{"compound": "Ti2ZrSe6", "space_group": "P-3m1", "method": "r2SCAN+D3(BJ)", "lowest zone-centre optic mode frequency (negative when imaginary) [cm^-1]": 23.88}
{"compound": "Pd2AuZn3", "space_group": "P4/mmm", "method": "optB86b-vdW", "N(E) within ~0.2 eV of E_F [states/eV per atom]": 0.295}
{"compound": "MnFeZn4", "space_group": "P4/mmm", "system": "+1.6% uniaxial strain along [100]", "method": "HISS", "calculated bandgap energy [eV]": 0.00}
{"compound": "SnAlPt5", "space_group": "P4/mmm", "method": "HSE06", "remark": "without LO-TO splitting", "maximum zone-center phonon frequency (no LO-TO splitting) [cm^-1]": 226}